First-principles data

r2SCAN with HSE06 band edges predicts that F on O's site in zircon-type YAsO4 (space group I41/amd) (remark: further charges may be stable) has a zero-phonon line for hole capture in charge state -1 of 3.49 eV, a Franck–Condon shift for hole capture at charge -1 of 1.38 eV, a mean phonon energy E_ph for capture of a hole by the -1 charge state of 56 meV, a lower bound on the HR factor for hole capture at charge -1 of 24.8, a classical barrier ΔE_b for non-radiative hole capture in the -1 charge state of 0.80 eV and a PL peak position for radiative hole capture by the -1 charge state of 2.11 eV.
r2SCAN with HSE06 band edges predicts that H in an interstitial position in Sr2GaTaO6 (strontium gallium tantalate) (space group No. 87) (in the growth regime where the defect forms most readily) (remark: further charges may be stable) has a formation energy with the Fermi level at midgap of 1.55 eV.